Computed values

Within HSEsol, K3NaAg2SbBi (No. 6) (remark: doubtful: it includes the strain energy of another functional's geometry) is found to have a formation energy referenced to the Amm2 phases of Na4Ag2SbBi and K4Ag2SbBi of 12.57 meV/atom.